Crystal	Symmetry	System	Theory	Remark	LTC at room temperature with a 20 nm boundary MFP [W/(m K)]	LTC at room temperature with a 100 nm boundary MFP [W/(m K)]	LTC at room temperature with a 1000 nm boundary MFP [W/(m K)]
3C-SiC	F-43m	calcium replacing carbon, 1×10²⁰ defects per cm³ in the +3 charge state, 1 unpaired spin each, Ca displaced from the lattice site, without phonon-carrier scattering	r2SCAN + T-matrix and Boltzmann transport	this method missed its lab check on dopants that give free carriers; the defect's scattering is probably a little low; leaves out scattering by the defect's spin or reorientation; may not be converged in the phonon mesh	25.3	48.8	75.9